crystal  system  functional  remark  mean net charge of the outer water shell from IAO population analysis [e]
Mo(OH)5(H2O)⁻ (aq)  geometry: octahedral, multiplicity: 3  ωB97M-V/SMD//B3LYP-D4 with 12 explicit outer waters  -  -0.33
solute C3H7NO2 in liquid H2O  singlet, protonated at amine N; ligand, in any protonation state: β-alaninate  ωB97M-V/SMD//B3LYP-D4 with 12 explicit outer waters  -  -0.20
[Ir(OH)3(H2O)3]+ in aqueous media  octahedral, S = 1/2  ωB97M-V/SMD//B3LYP-D4 with 12 explicit outer waters  -  0.34
aqueous H2NSO3⁻  singlet; ligand, in any protonation state: sulfamate  ωB97M-V/SMD//B3LYP-D4 with 12 explicit outer waters  -  -0.25
[Mn(OH)(H2O)5]²⁺(aq)  octahedral geometry, quintet state  ωB97M-V/SMD//B3LYP-D4 with 12 explicit outer waters  a structure keeps a stray imaginary mode  0.65
solute C3H3NS in liquid H2O  singlet; ligand, in any protonation state: thiazole  ωB97M-V/SMD//B3LYP-D4 with 12 explicit outer waters  -  -0.10
[MoO(OH)2(H2O)3]+ in aqueous media  octahedral, S = 1/2  ωB97M-V/SMD//B3LYP-D4 with 12 explicit outer waters  -  0.42
neutral complex [Hg(OH)2(H2O)] in water  T-shaped, singlet  ωB97M-V/SMD//B3LYP-D4 with 12 explicit outer waters  -  -0.04
aqueous [Zr(OH)(H2O)6]³⁺ ion  pentagonal-bipyramidal environment, total spin 0  ωB97M-V/SMD//B3LYP-D4 with 12 explicit outer waters  a structure keeps a stray imaginary mode  0.97
[Pd(OH)(H2O)3]+ in aqueous media  sq. planar, 2S + 1 = 1  ωB97M-V/SMD//B3LYP-D4 with 12 explicit outer waters  -  0.33
neutral complex [B(OH)3] in water  trigonal planar, singlet  ωB97M-V/SMD//B3LYP-D4 with 12 explicit outer waters  -  0.08
aqueous C5H2F6O2  singlet, closed by a hydrogen bond from an acidic OH to another of its oxygens, protonated at carbonyl O; ligand, in any protonation state: hexafluoroacetylacetonate  ωB97M-V/SMD//B3LYP-D4 with 12 explicit outer waters  -  -0.04
Ir(OH)6²⁻ (aq)  octahedral, S = 1/2  ωB97M-V/SMD//B3LYP-D4 with 12 explicit outer waters  -  -0.78
water-solvated cation C3H5N2⁺  singlet, protonated at ring N ×2; ligand, in any protonation state: pyrazole  ωB97M-V/SMD//B3LYP-D4 with 12 explicit outer waters  a structure keeps a stray imaginary mode  0.21
aqueous C4H16N3³⁺  singlet, protonated at amine N ×3; ligand, in any protonation state: diethylenetriamine  ωB97M-V/SMD//B3LYP-D4 with 12 explicit outer waters  -  0.47
[Cr(H2O)6]²⁺(aq)  octahedral geometry, quintet state  ωB97M-V/SMD//B3LYP-D4 with 12 explicit outer waters  -  0.55
NbO(OH)4(H2O)⁻ (aq)  octahedral, spin multiplicity 1  ωB97M-V/SMD//B3LYP-D4 with 12 explicit outer waters  -  -0.29
H3P2O7⁻ in aqueous solution  singlet, protonated at phosphoryl O ×3; ligand, in any protonation state: pyrophosphate  ωB97M-V/SMD//B3LYP-D4 with 12 explicit outer waters  a species often fell apart among outer waters  -0.02
aqueous [Au(H2O)4]³⁺ ion  sq. planar, 2S + 1 = 1  ωB97M-V/SMD//B3LYP-D4 with 12 explicit outer waters  -  1.12
solute H3PO4 in liquid H2O  singlet, protonated at phosphoryl O ×3; ligand, in any protonation state: phosphate  ωB97M-V/SMD//B3LYP-D4 with 12 explicit outer waters  -  0.22
[Pb(OH)(H2O)4]+ in aqueous media  roughly square pyramidal, singlet  ωB97M-V/SMD//B3LYP-D4 with 12 explicit outer waters  -  0.13
solute C2H4N4 in liquid H2O  singlet, protonated at ring N; ligand, in any protonation state: 3-amino-1,2,4-triazole  ωB97M-V/SMD//B3LYP-D4 with 12 explicit outer waters  -  -0.13
aqueous N2H6²⁺  singlet, protonated at amine N ×2; ligand, in any protonation state: hydrazine  ωB97M-V/SMD//B3LYP-D4 with 12 explicit outer waters  -  0.50
aqueous [Mn(OH)2(H2O)4]  octahedral, sextet  ωB97M-V/SMD//B3LYP-D4 with 12 explicit outer waters  -  -0.11